Formula & Symmetry & Method & Effective mass of electrons [mₑ] \\
\hline
KGdTe2 & R-3m & r2SCAN+rVV10 & 0.63 \\
KGaSiO4 & P31c & r2SCAN meta-GGA & 0.49 \\